| Compound | Space group | System | Method | Remark | γ_surf [J/m2] |
|---|---|---|---|---|---|
| Pt2NiCu3 | C2/m | (100) surface, 15.6 Å film | LDA | doubtful: it includes the strain energy of another functional's geometry | 2.41 |
| ScHfTaO6 | No. 102 | (100) face, 9.6 Å film | PBEsol | - | 1.23 |
| La4Ga2Al | No. 166 | (10-11) face, 8.8 Å film | PBEsol | - | 0.94 |
| Sc5Ni4Zn | No. 123 | (110) face, 8.9 Å film | LDA | doubtful: it includes the strain energy of another functional's geometry | 1.53 |
| Pd5Sn | No. 12 | (100) face, 12.4 Å film | HSE06 | doubtful: it includes the strain energy of another functional's geometry | 1.42 |
| Ni2Cu13 | No. 2 | (001) face, 13.9 Å film | PET-OMat-S (machine-learned potential) | - | 2.05 |
| In2AsBi | No. 122 | (110) face, 9.2 Å film | HSE06 | doubtful: it includes the strain energy of another functional's geometry | 0.38 |
| Pd3In2Sb | No. 63 | (100) face, 12.2 Å film | SOGGA | doubtful: it includes the strain energy of another functional's geometry | 1.18 |
| Hf2Zn | No. 139 | (100) face, 8.0 Å film | PBEsol | - | 2.12 |
| KH2MnPO5 | Pmn21 | (100) surface, 8.5 Å film | LDA+U | not the ground state; doubtful: it includes the strain energy of another functional's geometry | 0.79 |
| Zr2Co2Au | No. 127 | (100) face, 6.9 Å film | r²SCAN | - | 2.03 |
| Ba4SbI5 | No. 12 | (010) face, 10.1 Å film | optPBE-vdW | doubtful: it includes the strain energy of another functional's geometry | 0.39 |
| HgZnSSe | R3m | (11-20) surface, 6.0 Å film | PET-OMAD-S (machine-learned potential) | - | 0.25 |
| ordered Ga0.6Al0.4P0.8Sb0.2 | No. 160 | (11-20) face, 5.9 Å film | r²SCAN | - | 0.83 |
| Ca2Pd | No. 189 | (10-10) face, 13.6 Å film | LDA | doubtful: it includes the strain energy of another functional's geometry | 0.74 |
| NaMg2InSe4 | I-42m | (100) surface, 6.2 Å film | PET-MAD-S 1.6 (machine-learned potential) | - | 0.63 |
| CsLi2Sb | No. 59 | (100) face, 19.1 Å film | HSE06 | - | 0.44 |
| BaCuSi | No. 129 | (100) face, 4.2 Å film | PBEsol | - | 0.82 |
| CrSnO4 | No. 119 | (100) face, 5.7 Å film | r²SCAN+rVV10 | doubtful: it includes the strain energy of another functional's geometry | 1.08 |
| AlB2-type hafnium diboride | No. 191 | (10-11) face, 6.4 Å film | PET-OMat-S (machine-learned potential) | - | 2.70 |
| ordered Sr0.8Ca0.2S | No. 139 | (100) face, 6.3 Å film | mBEEF | doubtful: it includes the strain energy of another functional's geometry | 0.96 |
| CdAlSbS | No. 160 | (11-20) face, 6.4 Å film | PET-OMat-S (machine-learned potential) | - | 0.39 |
| YRh4Ge2 | No. 136 | (001) face, 5.8 Å film | PET-OMAD-S (machine-learned potential) | - | 2.05 |
| FePd3Cu | No. 63 | (110) face, 7.6 Å film | PET-OMat-S (machine-learned potential) | - | 1.76 |
| Nb3C2 | R-3c | (0001) surface, 10.0 Å film | HSE06 | doubtful: it includes the strain energy of another functional's geometry | 3.52 |
| MnCoGa | No. 107 | (100) face, 5.9 Å film | r²SCAN | - | 1.95 |
| MoCoNi2 | No. 139 | (100) face, 7.0 Å film | HSE06 | doubtful: it includes the strain energy of another functional's geometry | 2.84 |
| ordered Mg0.25Zn0.75O | No. 139 | (100) face, 6.4 Å film | PBEsol | - | 0.82 |
| HfTaC2 | No. 129 | (001) face, 9.0 Å film | HSE03 | doubtful: it includes the strain energy of another functional's geometry | 1.78 |
| Au2Sn2Sb | Cmc21 | (010) surface, 18.8 Å film | HSE06 | doubtful: it includes the strain energy of another functional's geometry | 0.49 |
| Mn2CoSn | No. 216 | (110) face, 6.3 Å film | HSE06 | doubtful: it includes the strain energy of another functional's geometry | 0.64 |
| BaRuPtO6 | No. 149 | (11-20) face, 10.5 Å film | optB88-vdW | doubtful: it includes the strain energy of another functional's geometry | 1.04 |